Computed values

Cd4TeSe3 in P-43m by PBEsol+D3 → ΔEf -0.45 eV per atom
WMoS4 in P-6m2, +1% biaxial strain in the (0001) plane by PET-OMat-S+D3(BJ) (machine-learned potential) → cell volume per atom 17.8 Å³/atom
YSc2N3 in P-3m1 by MACE-MPA-0 (machine-learned potential) → G_VRH 145.7 GPa, isotropic Young's modulus in the Voigt–Reuss–Hill (VRH) scheme 346.8 GPa, C11 379.6 GPa, C12 90.79 GPa, C13 86.87 GPa, C33 392.3 GPa
MgZnSi2O6 in R3, +1.5% biaxial strain parallel to (10-10) by DFT-PBEsol → unit cell dimension c 13.90 Å, density 4.397 g/cm^3, average nearest-neighbour interatomic distance 1.825 Å, shortest O–neighbor distance in the first coordination shell 1.766 Å, maximum first-shell bond length around oxygen 2.035 Å, out-of-plane strain ε⊥ for the (10-10) orientation -0.818 %
Al2PAs in P3m1 by DFT-PBE → calculated direct band gap 1.989 eV
ZnO in F-43m, +1.5% uniaxial strain along [111] by Tersoff (force field) → min. optical phonon freq. at Γ (imag. as negative) 655.4 cm-1
PbGa2O4 in Cc, +1.5% biaxial strain parallel to (001), zero out-of-plane strain by DFT-PBE (remark: doubtful) → electron band mass 0.82 m_0
Pd4GeSi in P-6m2 by DFT-PBE → cell volume per atom 14.9 Å³/atom
In2GaSb3 in P3m1 by DFT (LDA) → electronic density of states near the Fermi level (within about 0.2 eV) 0.038 states/eV per atom, G_VRH 24.93 GPa, isotropic Young's modulus in the Voigt–Reuss–Hill (VRH) scheme 63.90 GPa, C11 85.10 GPa, C12 31.74 GPa, C13 27.79 GPa
MgZnO2 in P3m1, -3% biaxial strain in the (0001) plane by DFT-PBE → calculated band gap Eg 1.79 eV; vs expt.: Mg0.5Zn0.5O (alloy): band gap 4.5 eV (film)
LuTbFe4 in F-43m by DFT-PBEsol → net magnetic moment μ 0.06 Bohr magnetons per atom
Mg2ZnO3 in I4/mmm by DFT-PBEsol (remark: without LO-TO splitting) → ω_max(Γ) 558 cm-1